Computed values

[rev-vdW-DF2//r2SCAN+rVV10] amorphous Si₃N₄ film surface with NH₂ and NH site densities of 4.3 and 4.3 nm⁻², respectively, dicobalt hexacarbonyl tert-butylacetylene adsorbed, A = 1.16 nm² per cell (remark: not checked against measurements; a lower, reacted state exists; one patch of a glass that a learned potential made; the slab has a lower form): molecular E_ads, negative for exothermic adsorption = -0.82 eV
[r2SCAN+rVV10] bare W(110) slab, pentakis(dimethylamido)tantalum adsorbed on a full inhibitor layer of butanethiol (bound by BuSH → C4H9S* + ½ H2; 6.1 per nm²), less one molecule per cell,, A = 1.48 nm² per cell (remark: not checked against measurements; the reference layer relaxed to a lower form): molecular E_ads, negative for exothermic adsorption = -0.67 eV
[rev-vdW-DF2//r2SCAN+rVV10] bare TiN(100), RuO4 adsorbed on a full inhibitor layer of butyltrihydroxysilane (bound by Si(nBu)(OH)3 → SiC4H11O3* + ½ H2; 5.6 per nm²), 1.78 nm² cell (remark: not checked against measurements): molecular E_ads, negative for exothermic adsorption = -0.48 eV
[optB88-vdW//r2SCAN+rVV10] bare Mo(110), H2 adsorbed on a full inhibitor layer of 2,2,6,6-tetramethyl-3,5-heptanedione (enol) (bound by Hthd → C11H19O2* + ½ H2; 1.3 per nm²), 1.54 nm² cell (remark: r2SCAN+rVV10 missed its lab check on layers' densities and losses; a bond of the adsorbed molecule is much longer than in the gas): molecular E_ads, negative for exothermic adsorption = -0.31 eV
[HSE06-D3(BJ)//r2SCAN+rVV10] amorphous SiO₂ with 4.1 OH/nm², H2O adsorbed on a full inhibitor layer of (dimethylamino)dimethyl(octyl)silane (bound by SiMe2(nOct)(NMe2) + H* → SiC10H23* + C2H7N; 2.8 per nm²), A = 1.45 nm² per cell (remark: r2SCAN+rVV10 missed its lab check on layers' densities and losses; one patch of a glass that a learned potential made; the reference surface relaxed to a lower form; the slab has a lower form): molecular E_ads, negative for exothermic adsorption = -0.31 eV
[r2SCAN+rVV10] bare Ru(0001) slab, tris(dimethylamino)silane adsorbed on a full inhibitor layer of butanethiol (bound by BuSH → C4H9S* + ½ H2; 5.7 per nm²), A = 1.57 nm² per cell (remark: not checked against measurements): molecular E_ads, negative for exothermic adsorption = -0.54 eV
[ωB97M-V//r2SCAN+rVV10] amorphous HfO₂ with 6.7 OH/nm², acetone adsorbed, A = 1.19 nm² per cell (remark: not checked against measurements; one patch of a glass that a learned potential made): molecular E_ads, negative for exothermic adsorption = -1.11 eV
[rev-vdW-DF2//r2SCAN+rVV10] NH₂/H-terminated Si(100)-(2×1) (one of each per dimer, all NH₂ on the same side of the dimer row), HfCl4 adsorbed on a full inhibitor layer of butanethiol (bound by BuSH + NH2* → C4H9S* + NH3; 3.4 per nm²), less one molecule per cell,, A = 1.18 nm² per cell (remark: not checked against measurements): molecular E_ads, negative for exothermic adsorption = -1.32 eV
[rev-vdW-DF2//r2SCAN+rVV10] bare Cu(111) slab, tricarbonyl(trimethylenemethane)ruthenium adsorbed on a full inhibitor layer of 1,3-diisopropylimidazol-2-ylidene (bound by IiPr → IiPr*; 1.3 per nm²), less one molecule per cell,, A = 1.48 nm² per cell (remark: not checked against measurements): molecular E_ads, negative for exothermic adsorption = -0.50 eV
[r2SCAN+rVV10] disordered RuO2 layer on Ru(0001), with 3.8 OH per nm² (a model of ruthenium's native oxide), bis(cyclopentadienyl)dimethylhafnium adsorbed, 1.57 nm² cell (remark: not checked against measurements; a lower, reacted state exists; one patch of a glass that a learned potential made): molecular E_ads, negative for exothermic adsorption = -1.70 eV
[HSE06-D3(BJ)//r2SCAN+rVV10] bare a-Al₂O₃, HfCl4 adsorbed on a full inhibitor layer of aniline (bound by aniline → C6H6N* + H*; 2.7 per nm²), A = 1.11 nm² per cell (remark: not checked against measurements; one patch of a glass that a learned potential made): molecular E_ads, negative for exothermic adsorption = -1.48 eV
[HSE06-D3(BJ)//r2SCAN+rVV10] Si₀.₅Ge₀.₅(100) terminated with OH on the Si atom and H on the Ge atom of every dimer, on alternate sides of the row, HfCl4 adsorbed, A = 1.22 nm² per cell (remark: not checked against measurements; one random arrangement of the alloy): molecular E_ads, negative for exothermic adsorption = -1.36 eV
[RPBE//r2SCAN+rVV10] H/Co(0001) (θ = 1 ML, fcc hollows), MoCl5 adsorbed, A = 0.84 nm² per cell (remark: not checked against measurements; a structure isn't fully relaxed; the adsorbed molecule has a nearly broken bond): molecular E_ads, negative for exothermic adsorption = 0.71 eV
[HSE06-D3(BJ)//r2SCAN+rVV10] native oxide of Co metal (wurtzite CoO(0001) model, 5.7 bridging OH groups per nm²), trimethoxy(propyl)silane adsorbed, A = 1.40 nm² per cell (remark: not checked against measurements; includes a rearrangement of the surface): molecular E_ads, negative for exothermic adsorption = -1.45 eV
[rev-vdW-DF2//r2SCAN+rVV10] (0001)-oriented hexagonal La₂O₃ with a hydroxyl-terminated surface carrying 10.0 OH sites per nm², tetrakis(dimethylamido)hafnium adsorbed on a full inhibitor layer of aniline (bound by aniline + OH* → C6H6N* + H2O; 3.3 per nm²), A = 1.20 nm² per cell (remark: not checked against measurements; the slab has a lower form; the surface has many forms, and lower ones may exist): molecular E_ads, negative for exothermic adsorption = -0.66 eV
[rev-vdW-DF2//r2SCAN+rVV10] bare c-TaN(100) (distorted), MoCl5 adsorbed on a full inhibitor layer of bis(dimethylamino)dimethylsilane (bound by SiMe2(NMe2)2 → SiC4H12N* + C2H6N*; 1.3 per nm²), A = 1.54 nm² per cell (remark: not checked against measurements; its electronic state is in doubt; the ideal slab's distortion is peculiar to this cell): molecular E_ads, negative for exothermic adsorption = -5.30 eV